Mg3Zn3SSe2Te3 [Pm]
functional: DFT (PBEsol)
direction-averaged hole mass m$_h$ (harmonic mean): 0.354 mₑ
isotropic shear modulus μ (Hill approximation): 18.29 GPa
E$_{VRH}$: 48.81 GPa
max. Γ phonon freq. (computed cell): 318.9 cm⁻¹
enthalpy of mixing ΔH$_{mix}$ from the Pm end members Zn$_6$SSe$_2$Te$_3$ and Mg$_6$SSe$_2$Te$_3$: 15.58 meV per atom
ν$_H$: 0.334

Na2Li2ZrO4 [C2/m]
functional: RPA@r²SCAN
enthalpy of formation: -2.53 eV atom⁻¹